Simulation summary

r²SCAN gives Y<sub>2</sub>CoPdGe<sub>4</sub> (Amm2) an imaginary dielectric function ε<sub>2</sub> (interband only) at 3 eV of 14 and an imaginary dielectric function ε<sub>2</sub> (interband only) at 5 eV of 9.6.
r2SCAN+rVV10 gives ScHf<sub>3</sub>Te<sub>8</sub> (R-3m) an imaginary dielectric function ε<sub>2</sub> (interband only) at 0.5 eV of 15, an imaginary dielectric function ε<sub>2</sub> (interband only) at 0.75 eV of 5.4, an imaginary dielectric function ε<sub>2</sub> (interband only) at 1 eV of 2.5, an imaginary dielectric function ε<sub>2</sub> (interband only) at 1.25 eV of 2.4, an imaginary dielectric function ε<sub>2</sub> (interband only) at 1.5 eV of 14 and an imaginary dielectric function ε<sub>2</sub> (interband only) at 2 eV of 12.
r²SCAN predicts that Rh<sub>3</sub>Al<sub>5</sub> (Cmmm) has an imaginary dielectric function ε<sub>2</sub> (interband only) at 3 eV of 14 and an imaginary dielectric function ε<sub>2</sub> (interband only) at 5 eV of 11.
r²SCAN gives BaAg (Pnma) an imaginary dielectric function ε<sub>2</sub> (interband only) at 0.5 eV of 49, an imaginary dielectric function ε<sub>2</sub> (interband only) at 0.75 eV of 39, an imaginary dielectric function ε<sub>2</sub> (interband only) at 1 eV of 32, an imaginary dielectric function ε<sub>2</sub> (interband only) at 1.25 eV of 21, an imaginary dielectric function ε<sub>2</sub> (interband only) at 1.5 eV of 15 and an imaginary dielectric function ε<sub>2</sub> (interband only) at 2 eV of 9.4.
r²SCAN gives MgTa<sub>6</sub>C<sub>3</sub>S<sub>6</sub> (C2/m) an imaginary dielectric function ε<sub>2</sub> (interband only) at 0.5 eV of 16, an imaginary dielectric function ε<sub>2</sub> (interband only) at 0.75 eV of 13, an imaginary dielectric function ε<sub>2</sub> (interband only) at 1 eV of 10, an imaginary dielectric function ε<sub>2</sub> (interband only) at 1.25 eV of 3.9, an imaginary dielectric function ε<sub>2</sub> (interband only) at 1.5 eV of 2.3 and an imaginary dielectric function ε<sub>2</sub> (interband only) at 2 eV of 3.2.
r²SCAN gives Sc<sub>3</sub>AlO (Cmcm) an imaginary dielectric function ε<sub>2</sub> (interband only) at 0.5 eV of 33, an imaginary dielectric function ε<sub>2</sub> (interband only) at 0.75 eV of 23, an imaginary dielectric function ε<sub>2</sub> (interband only) at 1 eV of 19, an imaginary dielectric function ε<sub>2</sub> (interband only) at 1.25 eV of 17, an imaginary dielectric function ε<sub>2</sub> (interband only) at 1.5 eV of 15 and an imaginary dielectric function ε<sub>2</sub> (interband only) at 2 eV of 13.
r²SCAN predicts that MgZr2Zn (Cm) has an imaginary dielectric function ε<sub>2</sub> (interband only) at 0.5 eV of 74, an imaginary dielectric function ε<sub>2</sub> (interband only) at 0.75 eV of 47, an imaginary dielectric function ε<sub>2</sub> (interband only) at 1 eV of 40, an imaginary dielectric function ε<sub>2</sub> (interband only) at 1.25 eV of 30, an imaginary dielectric function ε<sub>2</sub> (interband only) at 1.5 eV of 26 and an imaginary dielectric function ε<sub>2</sub> (interband only) at 2 eV of 23.
r²SCAN predicts that La3Mg (Pm-3m) has an imaginary dielectric function ε<sub>2</sub> (interband only) at 0.5 eV of 52, an imaginary dielectric function ε<sub>2</sub> (interband only) at 0.75 eV of 43, an imaginary dielectric function ε<sub>2</sub> (interband only) at 1 eV of 45, an imaginary dielectric function ε<sub>2</sub> (interband only) at 1.25 eV of 42, an imaginary dielectric function ε<sub>2</sub> (interband only) at 1.5 eV of 35 and an imaginary dielectric function ε<sub>2</sub> (interband only) at 2 eV of 20.
r²SCAN gives CoPd<sub>2</sub> (I4/mmm) an imaginary dielectric function ε<sub>2</sub> (interband only) at 3 eV of 11 and an imaginary dielectric function ε<sub>2</sub> (interband only) at 5 eV of 4.9.
r²SCAN gives BaAu4In2 (I4/mmm) an imaginary dielectric function ε<sub>2</sub> (interband only) at 3 eV of 8.7 and an imaginary dielectric function ε<sub>2</sub> (interband only) at 5 eV of 4.2.
r²SCAN gives Ca<sub>3</sub>Pd<sub>4</sub>Si<sub>4</sub> (I-43m) an imaginary dielectric function ε<sub>2</sub> (interband only) at 3 eV of 9.3 and an imaginary dielectric function ε<sub>2</sub> (interband only) at 5 eV of 6.0.
r²SCAN gives Pd<sub>9</sub>Au<sub>2</sub>Sb (P4/mmm) an imaginary dielectric function ε<sub>2</sub> (interband only) at 0.5 eV of 142, an imaginary dielectric function ε<sub>2</sub> (interband only) at 0.75 eV of 83, an imaginary dielectric function ε<sub>2</sub> (interband only) at 1 eV of 49, an imaginary dielectric function ε<sub>2</sub> (interband only) at 1.25 eV of 35, an imaginary dielectric function ε<sub>2</sub> (interband only) at 1.5 eV of 28 and an imaginary dielectric function ε<sub>2</sub> (interband only) at 2 eV of 18.
r²SCAN gives Sc<sub>2</sub>WRu<sub>5</sub>B<sub>2</sub> (P4/mbm) an imaginary dielectric function ε<sub>2</sub> (interband only) at 0.5 eV of 28, an imaginary dielectric function ε<sub>2</sub> (interband only) at 0.75 eV of 33, an imaginary dielectric function ε<sub>2</sub> (interband only) at 1 eV of 22, an imaginary dielectric function ε<sub>2</sub> (interband only) at 1.25 eV of 17, an imaginary dielectric function ε<sub>2</sub> (interband only) at 1.5 eV of 18 and an imaginary dielectric function ε<sub>2</sub> (interband only) at 2 eV of 27.
r²SCAN gives ScZrZn<sub>4</sub> (F-43m) an imaginary dielectric function ε<sub>2</sub> (interband only) at 0.5 eV of 66, an imaginary dielectric function ε<sub>2</sub> (interband only) at 0.75 eV of 58, an imaginary dielectric function ε<sub>2</sub> (interband only) at 1 eV of 43, an imaginary dielectric function ε<sub>2</sub> (interband only) at 1.25 eV of 35, an imaginary dielectric function ε<sub>2</sub> (interband only) at 1.5 eV of 30 and an imaginary dielectric function ε<sub>2</sub> (interband only) at 2 eV of 14.
r²SCAN predicts that Hf<sub>3</sub>Zr<sub>2</sub>Pt<sub>2</sub> (C2/m) has an imaginary dielectric function ε<sub>2</sub> (interband only) at 3 eV of 14 and an imaginary dielectric function ε<sub>2</sub> (interband only) at 5 eV of 11.
r²SCAN predicts that YRhSn3 (I4mm) has an imaginary dielectric function ε<sub>2</sub> (interband only) at 0.5 eV of 32, an imaginary dielectric function ε<sub>2</sub> (interband only) at 0.75 eV of 49, an imaginary dielectric function ε<sub>2</sub> (interband only) at 1 eV of 33, an imaginary dielectric function ε<sub>2</sub> (interband only) at 1.25 eV of 38, an imaginary dielectric function ε<sub>2</sub> (interband only) at 1.5 eV of 37 and an imaginary dielectric function ε<sub>2</sub> (interband only) at 2 eV of 25.
r²SCAN predicts that Ca<sub>4</sub>ScAg<sub>5</sub> (P4/mmm) has an imaginary dielectric function ε<sub>2</sub> (interband only) at 3 eV of 4.2 and an imaginary dielectric function ε<sub>2</sub> (interband only) at 5 eV of 3.4.
r²SCAN predicts that IrPt<sub>3</sub> (P4/nmm) has an imaginary dielectric function ε<sub>2</sub> (interband only) at 0.5 eV of 239, an imaginary dielectric function ε<sub>2</sub> (interband only) at 0.75 eV of 104, an imaginary dielectric function ε<sub>2</sub> (interband only) at 1 eV of 59, an imaginary dielectric function ε<sub>2</sub> (interband only) at 1.25 eV of 42, an imaginary dielectric function ε<sub>2</sub> (interband only) at 1.5 eV of 33 and an imaginary dielectric function ε<sub>2</sub> (interband only) at 2 eV of 23.
r²SCAN predicts that La<sub>4</sub>CO<sub>3</sub> (Cmmm) has an imaginary dielectric function ε<sub>2</sub> (interband only) at 3 eV of 1.9 and an imaginary dielectric function ε<sub>2</sub> (interband only) at 5 eV of 2.4.
r²SCAN gives ScMgCu4Sn2 (P4/mmm) an imaginary dielectric function ε<sub>2</sub> (interband only) at 0.5 eV of 28, an imaginary dielectric function ε<sub>2</sub> (interband only) at 0.75 eV of 24, an imaginary dielectric function ε<sub>2</sub> (interband only) at 1 eV of 27, an imaginary dielectric function ε<sub>2</sub> (interband only) at 1.25 eV of 34, an imaginary dielectric function ε<sub>2</sub> (interband only) at 1.5 eV of 42 and an imaginary dielectric function ε<sub>2</sub> (interband only) at 2 eV of 28.
r²SCAN predicts that Sc<sub>2</sub>SiSe (P4/mmm) has an imaginary dielectric function ε<sub>2</sub> (interband only) at 0.5 eV of 17, an imaginary dielectric function ε<sub>2</sub> (interband only) at 0.75 eV of 30, an imaginary dielectric function ε<sub>2</sub> (interband only) at 1 eV of 24, an imaginary dielectric function ε<sub>2</sub> (interband only) at 1.25 eV of 15, an imaginary dielectric function ε<sub>2</sub> (interband only) at 1.5 eV of 13 and an imaginary dielectric function ε<sub>2</sub> (interband only) at 2 eV of 12.
r²SCAN predicts that Y<sub>3</sub>ZnIn<sub>2</sub> (P4/mmm) has an imaginary dielectric function ε<sub>2</sub> (interband only) at 0.5 eV of 16, an imaginary dielectric function ε<sub>2</sub> (interband only) at 0.75 eV of 19, an imaginary dielectric function ε<sub>2</sub> (interband only) at 1 eV of 24, an imaginary dielectric function ε<sub>2</sub> (interband only) at 1.25 eV of 32, an imaginary dielectric function ε<sub>2</sub> (interband only) at 1.5 eV of 32 and an imaginary dielectric function ε<sub>2</sub> (interband only) at 2 eV of 26.
r²SCAN gives La<sub>2</sub>Co<sub>3</sub>Sn (R-3m) an imaginary dielectric function ε<sub>2</sub> (interband only) at 0.5 eV of 50, an imaginary dielectric function ε<sub>2</sub> (interband only) at 0.75 eV of 45, an imaginary dielectric function ε<sub>2</sub> (interband only) at 1 eV of 38, an imaginary dielectric function ε<sub>2</sub> (interband only) at 1.25 eV of 30, an imaginary dielectric function ε<sub>2</sub> (interband only) at 1.5 eV of 21 and an imaginary dielectric function ε<sub>2</sub> (interband only) at 2 eV of 20.
r²SCAN predicts that MnRhCu<sub>2</sub> (P4/mmm) has an imaginary dielectric function ε<sub>2</sub> (interband only) at 3 eV of 16 and an imaginary dielectric function ε<sub>2</sub> (interband only) at 5 eV of 6.6.